DFT results

kappa-phase Hf<sub>9</sub>Mo<sub>4</sub>S
functional: r2SCAN meta-GGA
DOS(E<sub>F</sub>) (with SOC): 0.73 per eV per atom